[HSE06] Li2Tc2N3H (space group P63/mmc): net magnetic moment μ = 0.00 μB per atom
[r2SCAN] Lu4O5 (space group P-3): calculated bandgap = 0.00 eV
[r2SCAN+U+rVV10] FeZrF7 (space group P2_1/c): calculated density = 4.14 g/cm³, ΔE vs. competing phases = 16 meV per atom
[r2SCAN+rVV10] ZnSn2Sb2 (space group Imma), (011) face: work function Φ = 4.65 eV
[r2SCAN] Cu7O3 (space group C2/m): volume = 12.6 Å³ per atom
[r2SCAN] B2O3 (space group Cc), (010) face: surface formation energy = 0.82 J m⁻²; vs measured: B2O3 (phase not stated): mean surface energy 0.096 J/m² (solid)
[r2SCAN+U] Li2Ni5MnO8 (space group P4_2/mmc): net magnetic moment μ = 0.00 μB per atom
[r2SCAN+U] Ni6MoO9 (space group R-3): modulus of rigidity (G) = 85 GPa, Young modulus = 217 GPa
[r2SCAN+rVV10] Cu2Te3 (space group P-3m1), ISPIN = 1: E_f = 0.11 eV per atom
[r2SCAN] BaCu4O5 (space group C2/m): volume = 13.0 Å³ per atom
[r2SCAN] Ga2AlB3 (space group Immm): E_f = 0.20 eV per atom
[r2SCAN+U] Li8Mn3Ge4O15 (space group Cm): magnetisation μ₀M with spins free to rotate = 0.00 T, stabilization energy of the lowest collinear or noncollinear state relative to the ferromagnet = 172 meV per magnetic atom